DFT results

Q: What does DFT-HSE06 give for neutral molybdenum on the tungsten site (Mo_{W}) in a sheet of WMoSeTe3 (36-atom host supercell) (remark: doubtful)?
A: The ionization energy is 5.4 eV.

Q: What does DFT-PBEsol give for cadmium on the manganese site (Cd_{Mn}) (next to 6 Co and 2 Mn) in Mn4Co3 (R-3, rhombohedral) (1 in every 16 substituted) (remark: doubtful)?
A: The density of states within about 0.4 eV of the Fermi level is 0.797 states/eV per atom, the spin polarisation near the Fermi level is 55.52 %, the net spin moment of the cell is 47.02 μB and the largest spin moment on one atom is 2.735 μB.

Task: estimate the PET-OMAD-S (machine-learned potential) result for SnGeSe4 (P-42c, tetragonal).
Answer: volume 28 Å³/atom

Q: What does DFT-r2SCAN give for SrCa11 (P4/mmm, tetragonal)?
A: The lattice constant a is 5.631 Å and the lattice constant c is 16.78 Å.